Within r2SCAN-D4//ωB97X-D3(BJ), dissociative electron ionisation of isolated SiH(SH) (products: SiH, SH⁺, 2 e⁻) (remark: not checked against measurements) is found to have a thermochemical threshold energy at 0 K of 14.17 eV.
the gas-phase dissociative ionization e⁻ + SnMeCl2 → SnCl2⁺ + CH3 + 2 e⁻ was studied in r2SCAN-D4//ωB97X-D3(BJ) (remark: not checked against measurements), where its thermochemical threshold energy at 0 K equals 10.73 eV.
the gas-phase DEA channel Ni(CO)(PH3) + e⁻ → Ni(PH3)⁻ + CO was studied in CCSD(T)//ωB97X-D3(BJ) (remark: not checked against measurements; some of this molecule's thresholds have a large triples correction), where its thermochemical threshold energy at 0 K equals 2.20 eV.
Within PBE0-D3(BJ)//ωB97X-D3(BJ), the gas-phase dissociative ionization e⁻ + HfCp2H → HfCpH + Cp⁺ + 2 e⁻ (remark: not checked against measurements; a ground state's spin is unsure; a structure keeps a stray imaginary mode) is found to have a thermochemical threshold energy at 0 K of 13.11 eV.
the gas-phase ion-pair formation e⁻ + Cu(OiPr) → Cu⁻ + OiPr⁺ (rearranged) + e⁻ was studied in CCSD(T)//ωB97X-D3(BJ) (remark: not checked against measurements), where its thermochemical threshold energy at 0 K equals 7.32 eV.
the process IrCl2Br2(g) + e⁻ → IrClBr2(g) + Cl⁺(g) + 2e⁻ was studied in PBE0-D3(BJ)//ωB97X-D3(BJ) (remark: not checked against measurements; a ground state's spin is unsure), where its thermochemical threshold energy at 0 K equals 15.27 eV.
the Cl-loss channel forming CoF⁻ in DEA to gaseous CoFCl was studied in r2SCAN-D4//ωB97X-D3(BJ) (remark: not checked against measurements), where its thermochemical threshold energy at 0 K equals 2.79 eV.
Within r2SCAN-D4//ωB97X-D3(BJ), the gas-phase ion-pair formation e⁻ + In(NHMe)3 → In(NHMe)2⁻ + NHMe⁺ (rearranged) + e⁻ (remark: not checked against measurements) is found to have a thermochemical threshold energy at 0 K of 6.70 eV.
the process YFCl2(g) + e⁻ → YCl2(g) + F⁺(g) + 2e⁻ was studied in PBE0-D3(BJ)//ωB97X-D3(BJ) (remark: not checked against measurements), where its thermochemical threshold energy at 0 K equals 24.06 eV.
the gas-phase dissociative ionization e⁻ + SiEtCl3 → SiEtCl2⁺ + Cl + 2 e⁻ was studied in r2SCAN-D4//ωB97X-D3(BJ) (remark: not checked against measurements), where its thermochemical threshold energy at 0 K equals 11.92 eV.
Within ωB97M-V//ωB97X-D3(BJ), the gas-phase ion-pair formation e⁻ + GeH2Et → GeH2⁻ + C2H5⁺ + e⁻ (remark: not checked against measurements) is found to have a thermochemical threshold energy at 0 K of 8.91 eV.
the gas-phase DEA pathway from La(SiH3)3 to the fragment anion SiH3⁻ and its neutral counterpart La(SiH3)2 was studied in r2SCAN-D4//ωB97X-D3(BJ) (remark: not checked against measurements), where its thermochemical threshold energy at 0 K equals 0.89 eV.